Computed values

Crystal & Case & Functional & Remark & Result \\
\hline
Si$_3$H$_8$* ⟶ SiH$_3$SiH$_2$* + SiH$_3$* on Co/Si-terminated CoSi(100) with a CO areal density of 3.4 per nm² & slab cell with a surface area of 1.17 nm² & RPBE//rev-vdW-DF2 & the barrier may be too low, as DFT didn't follow the whole path & reverse reaction barrier with respect to separately adsorbed products 2.01 eV; E$_{TS}$ relative to the gas-phase reactant -0.40 eV; E$_{TS}$(covered) − E$_{TS}$(clean), both relative to the gas phase 1.26 eV \\
decomposition of surface-bound MoOF$_4$ to surface-bound MoOF$_3$ and F on Mo(110) with 10.7 coadsorbed O atoms per nm² & slab cell with a surface area of 1.12 nm² & rev-vdW-DF2 & this method missed its lab check on clean surfaces' barriers; the layer rearranges into a higher form than its reference, and a lower one may exist; the layer has a lower arrangement that the search missed & reverse reaction barrier with respect to separately adsorbed products 1.17 eV \\